DFT results

SnS-type GeSe monolayer, +4% uniaxial armchair strain, no in-plane Poisson relaxation, optimization started from the polar phase / r²SCAN+rVV10 (remark: not checked against measurements) / calculated Eg: 1.88 eV
electron-impact fragmentation of TaO(NH₂)₃ gas into the positive ion TaO(NH₂)₂⁺ and the negative ion NH₂⁻ / B2GP-PLYP-D3(BJ)//ωB97X-D3(BJ) (remark: not checked against measurements) / 0 K thermochemical limit for the reaction: 10.84 eV
amorphous indium gallium zinc oxide with an atomic ratio of In:Ga:Zn = 4:2:3, O atom (bonded to 2 In and 1 Zn; 3.11 Å from the defect) at an O vacancy holding two H (charge 0; as two H on metals; the missing O was bonded to 4 In; nearest metals In at 2.1 Å, In at 2.2 Å, In at 2.6 Å, In at 2.6 Å and In at 3.3 Å) / LAK on r²SCAN geometries (remark: such values missed their lab check; a learned potential made the glass) / NQCC C_Q for ¹⁷O: 5.18 MHz
TiCl₂Br₂ → TiClBr₂ + Cl (gas phase) / r²SCAN-D4//ωB97X-D3(BJ) (remark: not checked against measurements) / bond cleavage energy at 0 K: 4.16 eV
As in place of one Mo atom 4.4 Å below the Mo(110) surface / RPBE on rescaled rev-vdW-DF2 geometries (remark: the same calculation in rev-vdW-DF2 missed its lab check on pure metals) / substitutional impurity formation energy (μ_As set by gaseous AsH₃ minus 3/2 H₂, μ_Mo by bulk solid Mo): 0.10 eV
bcc-Mo(110)/hcp-Ru(0001)/bcc-Mo(110) trilayer with 7 atomic layers of Ru, lowest layer named first, shared in-plane supercell holding 14:15:14 surface cells, peak strain 1.8%, angle between close-packed rows across the lower interface 11°, across the upper 11° / DFT-PBEsol (remark: the same calculation in r2SCAN missed its lab check; an idealized interface) / Wad of the Ru/upper Mo interface: 5.24 J m-2
SiCl_ads + H_ads -> HCl_ads + Si_ads on t-WSi₂(112) (Si-terminated) / optB88-vdW//rev-vdW-DF2 (remark: the same calculation in rev-vdW-DF2 missed its lab check) / barrier height from the separately adsorbed reactants: 1.62 eV
amorphous Al₂O₃ with 7.2×10¹⁴ OH/cm², reaction acetone → acetone* (bound by its C and its O), 1.11 nm² surface unit cell / optB88-vdW//r²SCAN+rVV10 (remark: not checked against measurements; one patch of a glass that a learned potential made; the slab has a lower form) / energy of the adsorbed products relative to the separated reactants, with surface annealing: -0.77 eV
RuO4 adsorbed on Al-terminated RuAl(100) precovered with 14.9 Al per nm², 1.07 nm² cell / RPBE//rev-vdW-DF2 (remark: the same calculation in rev-vdW-DF2 missed its lab check on clean surfaces; the surface itself rearranges; an adsorbed state may be short-lived; it may split as it lands; the layer is metastable) / adsorption energy (negative values indicate binding): -7.62 eV / ΔΔE_ads vs. clean surface (positive = weaker binding): -1.38 eV
amorphous phase of Si₄O₅N₂, one NH3 molecule, site of lowest insertion energy in one supercell, nearest atom of the unperturbed glass 2.41 Å from its center, tightest contact H–O 1.53 Å, thermal motion neglected / r²SCAN+rVV10 (remark: a learned potential made the glass; bonds of the glass change) / 7th highest harmonic frequency from the guest-only partial Hessian: 920 1/cm / 8th highest harmonic frequency from the guest-only partial Hessian: 880 1/cm / 9th highest harmonic frequency from the guest-only partial Hessian: 590 1/cm / 10th highest harmonic frequency from the guest-only partial Hessian: 390 1/cm / 11th highest harmonic frequency from the guest-only partial Hessian: 300 1/cm / 12th highest harmonic frequency from the guest-only partial Hessian: 230 1/cm
Ir_2 supported on the 0.25 ML (2×2) phase of hcp-bound O on Ru(0001), lowest-energy configuration found, surface reaction allowed / RPBE (remark: the same calculation in r2SCAN+rVV10 missed its lab check; it reacts with the surface, and a lower structure may well be missing) / island binding energy per atom with respect to well-separated adatoms (> 0 if bound): 1.00 eV / energy per metal atom referenced to the bulk phase of the metal: 1.35 eV / per-atom atomisation energy of the adsorbed cluster into gas-phase atoms, leaving the clean slab: 5.18 eV
layered hexagonal AlN doped with 33.3 cat% Sc, held flat, in-plane lattice fixed to that of wurtzite (0001) at +1% biaxial strain, one Al₃₂Sc₁₆N₄₈ special quasirandom structure / DFT-PBEsol (remark: not checked against measurements) / cell length a: 3.301 Å / cell parameter c: 4.416 Å
BH₂(a) → BH(a) + H(a) on the Ir(211) facet / r²SCAN+rVV10//rev-vdW-DF2 (remark: not checked against measurements) / reaction energy with each species adsorbed separately: -0.90 eV
bare monoclinic HfO2(001), surface Hf atom (bonded to 6 O, and to Cl of the adsorbate; 1.1 Å below the adsorbate-free surface's top heavy atom) beside reacted SiMe3Cl (split into C3H9Si (on O) and Cl (on Hf)), coverage 0.95 per nm² / HSE06 ΔSCF on r²SCAN+rVV10 geometries (remark: its lab check passed, but had no case like this; the surface is metastable, as it has a lower form; its calibration, in a metal, may not carry over; other products may be lower; less sure for a transition metal in a compound) / BE(Hf 4f7/2) relative to E_vac of the surface prior to adsorption (single-line experimental calibration): 21.99 eV
second intermediate in the aqueous cleavage of the Si-Si bond of Si(OH)2F-SiH3 (a cluster model of silicon) by OH⁻, 3 further explicit waters, etchant at 1 mol/L, associative path; at this point: with the bond broken and a new group on the center / B3LYP-D4/C-PCM / Si–Si(leaving group) distance: 4.186 Å
amorphous SiCN:H with a hydrogen content of 21 at.% (simulation cell Si₄₆N₃₂C₂₆H₂₈), reaction Si-N + H2O → Si-OH + H-N of one molecule with one Si-N bond, attack on Si bonded to 4 N, cleaving one typical 1.79 Å bond to N that links 3 Si, at 115° and 124° to that bond / r²SCAN+rVV10 (remark: not checked against measurements; the glass is a bond-switching model; other bonds change too; this glass's gap and easiest reactions may be those of defects) / pre-reaction complex (PRC) formation energy from the free gas molecule and the empty glass host: 0.35 eV
LiPt [P6̄m2, no. 187], crystal structure from r2SCAN / LAK + Boltzmann transport with a constant relaxation time (remark: the same calculation in r2SCAN missed its lab check on Hall coefficients for a constant mean free path; the mean Hall coefficient's sign depends on the scattering that is assumed; so anisotropic that a polycrystal's value can lie far from the mean) / ordinary Hall coefficient R0 at 295 K in a weak field parallel to a (negative for electron-like carriers): -0.674 ×10⁻¹⁰ m³/C / normal Hall coefficient at 295 K in a weak magnetic field parallel to c (negative for n-type conduction): 2.14 ×10⁻¹⁰ m³/C / direction-averaged ordinary low-field Hall coefficient RH at 295 K (negative for electrons): 0.263 ×10⁻¹⁰ m³/C
interstitial Ga inside the layer of free-standing monolayer GaS / r²SCAN+rVV10 (remark: the same atoms are lower as another defect; not checked against measurements) / ΔHf (neutral, Δμ_Ga = 0, bulk Ga reference): 3.50 eV / neutral-state formation energy at the Ga-rich chemical potential limit: 3.50 eV / neutral-state formation energy at the S-rich chemical potential limit: 4.96 eV
ferroelectric Pca21-phase Hf₀.₅Zr₀.₅O₂ with uncompensated V_O (3.12% of O sites), 0 GPa, Hf₁₆Zr₁₆O₆₂ quasirandom supercell, single configuration / DFT-HSE06 (remark: not checked against measurements) / calculated Eg (counting any defect levels): 2.33 eV
pristine W(110), Mo(CO)6 adsorbed on a full inhibitor layer of iodoethane (bound by EtI → C2H4* + I* + ½ H2; 2.7 per nm²), less one molecule per cell,, 1.48 nm² surface unit cell / optB88-vdW//r²SCAN+rVV10 (remark: not checked against measurements; the reference layer relaxed to a lower form) / non-dissociative adsorption energy (negative if bound): -0.67 eV
amorphous indium gallium zinc oxide with an atomic ratio of In:Ga:Zn = 3:1:2, O atom (bonded to 1 In, 1 Ga and 1 Zn at 1.85 to 2.06 Å), quenched, defect-free, sample ID 3 / HSE06 on r²SCAN geometries (remark: such values missed their lab check; a learned potential made the glass) / NQCC C_Q for ¹⁷O: 5.38 MHz
SiBCN (amorphous, 8 at% H, model formula Si₂₈B₂₄N₅₄C₈H₁₀), reaction B-C + H2 → B-H + H-C of one molecule with one B-C bond, lowest identified by screening such bonds / r²SCAN on r²SCAN+rVV10 geometries (remark: the same calculation in r2SCAN+rVV10 missed its lab check on reaction energies; the glass is a bond-switching model; this glass's gap and easiest reactions may be those of defects; the attacked bond doesn't fully break) / energy of the product minus that of the free molecule plus the empty glass: -1.16 eV
rock salt Al0.67Sc0.33N with Ga on 25% of the cation sites, stress-free, one quasi-random Al20Sc16Ga12N48 cell / DFT-PBEsol / cell length a: 4.251 Å
indium arsenide [F4̄3m, no. 216], N_As at the ISF on the (111) plane, in the q = 0 charge state / PBEsol on rescaled r²SCAN geometries (VASP) (remark: not checked against measurements) / E_seg at the site nearest the fault plane, negative for binding: -0.003 eV / minimum segregation energy among sites near the fault, negative if attractive: -0.008 eV